Calculated properties

## HgBr (I4/mmm)
M06-SX results
calculated bandgap energy: 3.45 eV

## PdK2S2 (Cmc21)
hybrid DFT (HSE06) results
calculated bandgap energy: 2.30 eV

## SnAs (P63/mmc), on the lattice of AlAs
DFT (PBEsol) results
avg. NN distance r_NN: 2.624 Å
⟨d⟩ from the Sn site to its 6 NNs: 2.624 Å

## Co2RuScC (P4/mmm), +1% biaxial strain in the (001) plane
PET-OMat-S (machine-learned potential) results
strain energy: 2.948 meV atom⁻¹
mean in-plane stress (negative in compression): 3.894 GPa

## Cd2ZnTe3 (P3m1)
DFT (r2SCAN) results
remark: without LO-TO splitting
highest Γ-point phonon frequency: 178 cm⁻¹

## Zn3CdMgSe5 (R3m)
DFT (r2SCAN) results
E_f: -0.93 eV atom⁻¹

## Mg4SrK (F-43m)
MS0 results
E_f: 0.06 eV atom⁻¹

## Ag4Ca2Ba2As3P (Cm)
DFT (PBEsol) results
polycrystalline shear modulus in the Voigt-Reuss-Hill approximation: 34.32 GPa
aggregate Young's modulus Y (VRH): 86.01 GPa
Γ-point frequency of the computational cell's topmost phonon branch: 261.2 cm⁻¹
energy of mixing ΔE_mix (reference states: BaCaAg2As2 and BaCaAg2P2, both in space group P-3m1): 2.316 meV atom⁻¹
Hill-averaged Poisson ratio: 0.253
v_L (polycrystal): 4.117 km s⁻¹